Computed values

* Co on the Zn site at the 180° domain boundary on the (21-30) plane in wurtzite ZnO, IDB* with kinks 2.5 u.c. apart, migration step = shift of the existing kinks, q = 0, A_wall = 89 Å² per defect: r2SCAN+rVV10 distance from Co to its nearest bonded neighbor at the lowest-energy domain-wall site 1.95 Å, Bader charge of Co at its most stable site at the domain wall 1.28 e, magnetic moment of Co (at its best place at the wall) 2.60 μB, distance from Co to its nearest bonded neighbor in the preferred domain 1.97 Å, net Bader charge of Co in the lower-energy domain 1.28 e, magnetic moment of Co (in its preferred domain) 2.60 μB